| Formula | Space group | System | Theory | Remark | Result |
|---|---|---|---|---|---|
| bare, unpassivated (0001) surface of the α polymorph of Al₂O₃ | - | F atom (bonded to Ti, and to Al of the surface; one of 3 alike) of intact adsorbed TiF4, coverage 0.73 per nm² | PBEsol ΔSCF on r2SCAN+rVV10 geometries | its lab check passed, but had no case like this; partly dissociated, with a bond stretched by over 18% | F 1s BE (vs. E_vac of the adsorbate-free surface, one-point calibration to experiment) 691.14 eV |
| α-cristobalite SiO2(101) with 4.9 single silanols per nm² | - | reaction O-SiH(OH)2* + H2O → O-Si(OH)3* + H2 (co-reactant's ligand exchange; following O-H* + SiH(NMe2)3 → O-SiH(NMe2)2* + HNMe2 and then O-SiH(NMe2)2* + H2O → O-SiH(NMe2)(OH)* + HNMe2 and then O-SiH(NMe2)(OH)* + H2O → O-SiH(OH)2* + HNMe2; the grafted Si is bonded to one O of the surface), 1.63 nm² cell | r2SCAN+rVV10 | this method missed its lab check on barriers; a higher saddle may lie on the way | E_a (from the adsorbed state) 1.76 eV; saddle-point energy relative to the reactant asymptote 0.99 eV; activation barrier for the reverse reaction, starting from the adsorbed products 2.00 eV |
| reaction 1/2 [RuCl2(CO)3]2(g) + 5/3 Al(C2H5)3(g) → RuAl(s) + 2/3 AlCl3(g) + 5 C2H4(g) + 3 CO(g) + 5/2 H2(g) | - | - | rev-vdW-DF2 | this method missed its lab check, putting depositions too far uphill | reaction energy (electronic) 4.33 eV; Gibbs free energy of reaction at 200 °C and 1 bar partial pressure of each gas -2.36 eV; Gibbs free energy of reaction at 300 °C and 1 bar partial pressure of each gas -3.56 eV; Gibbs free energy of reaction at 400 °C and 1 bar partial pressure of each gas -4.74 eV |
| H₂ on F-precovered Ir(211) (14.6 F/nm²) | - | 1.09 nm² cell | r2SCAN+rVV10//rev-vdW-DF2 | the same calculation in rev-vdW-DF2 missed its lab check on clean surfaces; the layer has a lower arrangement that the search missed | adsorption energy (negative values indicate binding) -0.06 eV |
| OH adsorbed on bare Si(111), with adatoms and rest atoms (2×2) | - | coverage 0.65 per nm², intact | r2SCAN+rVV10 | the gap nearly closes, so it's sensitive to the cell and method | slab deformation energy 0.38 eV; deformation energy of the adsorbate 0.00 eV; interaction energy of the strained adsorbate and surface in the distortion/interaction analysis -4.84 eV; nonlocal dispersion contribution to the adsorption energy -0.06 eV; ΔE_ZPE on adsorption 0.13 eV; highest harmonic wavenumber of the adsorbate 3819 cm^-1 |
| silicon substituted for carbon near the interface of SiO₂ with the (11̄00) face of 4H-SiC | - | 1.9 Å into the 4H-SiC from interface 1, at a site bonded to 4 Si | TASK | one site in one model; one charge is only metastable; the same calculation in HSE06 missed its lab check | E_t − E_v (+2/+1), 4H-SiC -0.49 eV |
| amorphous InZnO_x (In/Zn = 1/1) | - | Zn atom (bonded to 4 O; 3.62 Å from the defect) at interstitial H (charge -1; as H on metal; nearest metals In at 1.8 Å, In at 1.9 Å, Zn at 2.9 Å, Zn at 3.0 Å and Zn at 3.2 Å) | HSE06 on r2SCAN geometries | such values missed their lab check; a learned potential made the glass; usually not the lowest form at this charge | ⁶⁷Zn quadrupolar coupling constant C_Q 19.6 MHz |
| the gas-phase dissociation SeCl(SMe)⁺ → SeCl + SMe⁺ (rearranged) | - | - | ωB97M-V//ωB97X-D3(BJ) | not checked against measurements | 0 K dissociation energy 1.65 eV |
| Ni(Me-amd)2 adsorbed on Al/Ni-terminated NiAl(110) precovered with 7.3 CH3 per nm² | - | 1.64 nm² cell, Me-amd: N,N'-dimethylacetamidinate | rev-vdW-DF2 | this method missed its lab check on clean surfaces; the surface itself rearranges; a bond is so stretched that an adsorbate may be little more than its pieces; the layer rearranges into a higher form than its reference, and a lower one may exist | adsorption energy (negative values indicate binding) -1.15 eV; change in adsorption energy relative to the clean surface (positive = weaker binding) 2.18 eV |
| iPrOH adsorbed on amorphous HfO2 with 6.7 F per nm² | - | coverage 0.84 per nm², intact | RPBE-D3//r2SCAN+rVV10 | not checked against measurements; one small patch, and a learned potential made the glass; the surface is metastable, as it has a lower form; a bond of the surface opens | E_ads (negative for stable adsorption) -1.36 eV |
| monoclinic zirconia | - | Mn-for-Zr substitution (Mn_Zr), charge +1, spin 2, about C1 symmetry, nucleus: O with 1 Mn at 2.05 Å and 3 Zr at 2.16 to 2.48 Å, 2.05 Å from the atom with the most spin | hybrid DFT (HSE06) | - | oxygen-17 hyperfine interaction tensor eigenvalue closest to zero -1.43 MHz; oxygen-17 hyperfine interaction tensor eigenvalue with the middle absolute value -1.85 MHz; ¹⁷O principal hyperfine coupling constant (largest in magnitude) 4.07 MHz; A_iso^core(¹⁷O) -0.58 MHz |
| the reaction CHCHCHCCHCH* → CHCHCCHCHC* + H* on Rh(100) | - | - | harmonic transition-state theory on r2SCAN+rVV10//rev-vdW-DF2 | the same calculation in rev-vdW-DF2 missed its lab check on barriers | lg(k_fwd/s⁻¹) at 200 °C 8.5; lg(k_fwd/s⁻¹) at 300 °C 9.4; lg(k_fwd/s⁻¹) at 400 °C 10.0; base-10 logarithm of the per-site reverse rate constant in s⁻¹ at 300 °C and unit coverages 6.0 |
| beta-gallium oxide | - | Co-for-Ga substitution (Co_Ga), on the Ga site with 6 O neighbours at a mean 2.00 Å, net spin 0 μB at charge 0 and 1 μB at charge -1, in a metastable form at charge -1 | HISS | the spin is unsure; a lower electronic state was found; such values missed their lab check | relaxation energy in charge state 0, from the equilibrium geometry of charge state -1 1.53 eV; Huang–Rhys S of the final charge state 0 after a vertical transition at the geometry of charge state -1 26; effective phonon frequency ħΩ for charge state 0 in the 0/-1 configuration coordinate diagram 54 meV; relaxation energy in charge state -1, from the equilibrium geometry of charge state 0 1.51 eV; Huang–Rhys S of the final charge state -1 after a vertical transition at the geometry of charge state 0 30; effective phonon frequency ħΩ for charge state -1 in the 0/-1 configuration coordinate diagram 46 meV |
| amorphous In-Ga-Zn-O (In:Ga:Zn = 3:2:1) | - | In atom (bonded to 5 O; to 6 O without the defect; 2.56 Å from the defect) at an O vacancy (charge 0; the missing O was bonded to 3 In and 1 Ga; nearest metals Ga at 1.6 Å, In at 2.0 Å, In at 2.6 Å, In at 2.6 Å and In at 3.6 Å) | LAK on r2SCAN geometries | such values missed their lab check, which had only other elements; a learned potential made the glass | ¹¹⁵In NQCC (C_Q) 206 MHz |
| gas-phase protolysis Rh(acac)(cod) + (CH3)2NNH2 → Rh(CH3N(CH3)NH)(cod) + Hacac | - | Hacac: acetylacetone (enol), acac: acetylacetonate, cod: 1,5-cyclooctadiene | transition-state theory with Eckart tunneling on ωB97M-V//ωB97X-D3(BJ) | this method missed its lab check on rates | log₁₀ reaction probability per collision (100 °C, high-pressure limit) -17.6; log₁₀ reaction probability per collision (200 °C, high-pressure limit) -15.3; log₁₀ reaction probability per collision (300 °C, high-pressure limit) -13.8; log₁₀ reaction probability per collision (400 °C, high-pressure limit) -12.7 |
| gallium antimonide | F4̄3m | in uniaxial strain normal to (100), lateral lattice held | DFT (r2SCAN) | - | stored elastic energy at 1.2% elongation 1.1 meV/atom; stored elastic energy at 3% elongation 6.8 meV/atom; stored elastic energy at 6% elongation 26.2 meV/atom; stored elastic energy at 9% elongation 57.2 meV/atom; stored elastic energy at 12% elongation 98.5 meV/atom; stored elastic energy at 15% elongation 148.5 meV/atom |